Calculated properties

trigonal Mo2S3Se3W in No. 156, neutral vacant Mo site (next to 3 S and 3 Se), 36-atom supercell by HSE06+D3(BJ) (remark: doubtful: the moment doesn't fit the electron count, so bands are partly filled on this k-mesh) -> calculated gap between filled and empty levels 0.000 eV, net spin moment of the cell 1.5 μB, largest spin moment on one atom 0.261 μB
Y5HfN6 in C2/m by r2SCAN+D3(BJ)-ATM -> calculated band gap 0.00 eV
monoclinic Sn2Te5 in No. 12 by DFT (PBEsol) -> formation energy -0.09 eV/atom
tetragonal Ag4Cu(110) slab in No. 123, slab thickness = 8.1 Å by HSE06 hybrid DFT -> calculated band gap 0.00 eV